Computed values

At the RPBE on r2SCAN geometries level, vanadium in place of an copper atom in amorphous Cu50Zr50 (sample mean, one value per site) (remark: not checked against measurements; a learned potential made the glass; only 1 site gave a value; sites were chosen for an easy hop of the host's atom) shows an impurity–vacancy binding energy with a neighboring V_Cu (positive values mean attraction) of 0.01 eV and a migration barrier into a neighboring Cu vacancy of 0.13 eV.